DFT results

* rutile GeO₂ (P4₂/mnm, tetragonal), Mn-on-Ge substitution, charge 0, spin 3/2, about D2h symmetry, nucleus: O with 3 Ge at 1.88 to 1.92 Å, 4.32 Å from the atom with the most spin, mean of 2 alike: r²SCAN on HSE06 geometries (remark: in a test radical the isotropic part was over 25% off the all-electron value) isotropic ¹⁷O hyperfine coupling a 0.39 MHz, axial ¹⁷O hyperfine coupling b (A∥ = a + 2b) 0.21 MHz
* α-Al₂O₃, Y-on-Al substitution paired with a Cl-on-O substitution, charge 0, spin 1/2, about C1 symmetry, nucleus: O with 3 Al at 1.83 to 1.97 Å and 1 Y at 2.35 Å, 2.35 Å from the atom with the most spin: HSE06 (remark: this charge is never the stable one) isotropic ¹⁷O hyperfine coupling a -13.6 MHz, axial ¹⁷O hyperfine coupling b (A∥ = a + 2b) -2.17 MHz, quadrupole coupling eQVzz/h of ¹⁷O 2.94 MHz, field-gradient asymmetry η 0.68, net spin on the atom (in its Voronoi cell) 0.038 electrons, net s spin on the atom (in its PAW sphere) 0.001 electrons
* monoclinic HfO₂, Li at an interstitial site paired with a Mg-on-Hf substitution, charge 0, spin 1/2, about C1 symmetry, nucleus: O with 1 Li at 1.97 Å and 3 Hf at 2.08 to 2.25 Å, 2.63 Å from the atom with the most spin: PBEsol on HSE06 geometries (remark: this charge is never the stable one) isotropic ¹⁷O hyperfine coupling a -7.42 MHz, axial ¹⁷O hyperfine coupling b (A∥ = a + 2b) -10.6 MHz, net spin on the atom (in its Voronoi cell) 0.066 electrons
* ZnO, Li-on-Zn substitution paired with an Ag-on-Zn substitution, charge -1, spin 1/2, about Cs symmetry, nucleus: O with 3 Zn at 1.93 to 1.97 Å and 1 Ag at 2.09 Å, 2.09 Å from the atom with the most spin: HSE06 isotropic ¹⁷O hyperfine coupling a -14.8 MHz, axial ¹⁷O hyperfine coupling b (A∥ = a + 2b) -16.9 MHz, quadrupole coupling eQVzz/h of ¹⁷O -0.88 MHz, field-gradient asymmetry η 0.89, net spin on the atom (in its Voronoi cell) 0.096 electrons, net s spin on the atom (in its PAW sphere) 0.002 electrons
* β-Ga₂O₃, C-on-O substitution paired with a C-on-O substitution, charge +1, spin 1/2, on the O site with 3 Ga at a mean 1.91 Å and the O site with 3 Ga at a mean 1.91 Å, about Ci symmetry, nucleus: O with 4 Ga at 1.90 to 2.11 Å, 3.18 Å from the atom with the most spin, mean of 2 alike: PBEsol on HSE06 geometries isotropic ¹⁷O hyperfine coupling a -10.9 MHz, axial ¹⁷O hyperfine coupling b (A∥ = a + 2b) -2.47 MHz, quadrupole coupling eQVzz/h of ¹⁷O -2.50 MHz, net spin on the atom (in its Voronoi cell) 0.017 electrons
* MgO (Fm-3m), N on O's site next to interstitial H, charge +1, spin 1/2, about Cs symmetry, nucleus: O with 6 Mg at 2.10 to 2.16 Å and 1 H at 2.15 Å, 2.91 Å from the atom with the most spin, mean of 2 alike: r²SCAN on HSE06 geometries (remark: in a test radical the isotropic part was over 25% off the all-electron value) isotropic ¹⁷O hyperfine coupling a -3.72 MHz, axial ¹⁷O hyperfine coupling b (A∥ = a + 2b) -4.78 MHz
* cubic Y2O3 (Ia-3), Zr on Y's site next to interstitial O, charge 0, spin 1/2, on the Y site with 6 O at a mean 2.28 Å, about C1 symmetry, nucleus: O with 1 O at 2.17 Å, 1 Zr at 2.20 Å and 3 Y at 2.27 to 2.48 Å, 2.17 Å from the atom with the most spin: DD-PBE0 on HSE06 geometries (remark: this charge is never the stable one) isotropic ¹⁷O hyperfine coupling a -71.6 MHz, axial ¹⁷O hyperfine coupling b (A∥ = a + 2b) -55.4 MHz, quadrupole coupling eQVzz/h of ¹⁷O -4.97 MHz, net spin on the atom (in its Voronoi cell) 0.342 electrons
* rutile SnO₂, Sn-site vacancy paired with a Ta-on-Sn substitution, charge -2, spin 1/2, about C1 symmetry, nucleus: O with 2 Sn at 2.07 to 2.10 Å, with the most spin: r²SCAN on HSE06 geometries (remark: in a test radical the isotropic part was over 25% off the all-electron value) isotropic ¹⁷O hyperfine coupling a -100 MHz, axial ¹⁷O hyperfine coupling b (A∥ = a + 2b) -125 MHz